Simulation summary

HSE06 gives a N dopant on an O site in m-zirconium oxide (charge 0, spin 1/2, on the O site with 3 Zr at a mean 2.09 Å, about C1 symmetry, nucleus: O with 3 Zr at 2.05 to 2.16 Å, 2.83 Å from the atom with the most spin) (remark: this charge is never the stable one) a principal component of A(¹⁷O) with the smallest absolute value of -2.98 MHz, a ¹⁷O HFC principal value A$_{ii}$ (second largest in magnitude) of -3.27 MHz, a ¹⁷O HFC principal value A$_{ii}$ (greatest in magnitude) of -18.1 MHz and a core contribution to the ¹⁷O Fermi contact term of 4.04 MHz. detailed balance with unit sticking on rev-vdW-DF2 predicts that IrCl(CO)3 adsorbed on Al/Ir-terminated IrAl(110) (remark: this method missed its lab check on binding energies; some starts fell apart, so it may be short-lived) has a log10 k$_{des}$ (s⁻¹) at 200 °C of -13.2, a log10 k$_{des}$ (s⁻¹) at 300 °C of -7.6 and a log10 k$_{des}$ (s⁻¹) at 400 °C of -3.7. ωB97M-V//ωB97X-D3(BJ) gives gaseous ZrCp(NMe2)3 (name: (cyclopentadienyl)tris(dimethylamido)zirconium) (remark: the ion is at best metastable) a Zr 4d character of the excess-electron orbital in the relaxed anion of 77 %, a C 2p character of the excess-electron orbital in the relaxed anion of 14 % and a root-mean-square orbital radius r$_{rms}$ of the excess electron (relaxed anion) of 1.8 angstrom. transition-state theory on ωB97M(2)//ωB97M-V predicts that the gas-phase reaction Zr(vinyl)4 → ZrH(vinyl)3 + C2H2 (remark: not checked against measurements; the saddle lies below the separated products) has a log10(k∞/s⁻¹) at 200 °C of -4.5, a log10(k∞/s⁻¹) at 300 °C of -1.4 and a log10(k∞/s⁻¹) at 400 °C of 0.8.